DFT results

crystal; space group; case; method; result
MgTeMoO₆; P2₁2₁2; -; HISS+SOC; "calculated direct gap E_g,dir 4.791 eV; directionally averaged hole effective mass (harmonic mean) 2.886 m₀"
RbSb2Se4; P-1; -; HISS+SOC; calculated direct gap E_g,dir 2.469 eV
WN2; P6422; (10-11) surface, 11.9 Å film; HISS+SOC; calculated direct gap E_g,dir 0.863 eV
Zr₂Se₃Te; Cm; two-dimensional (2D) nanosheet, 2-layer stack; HSE03; calculated direct gap E_g,dir 0.378 eV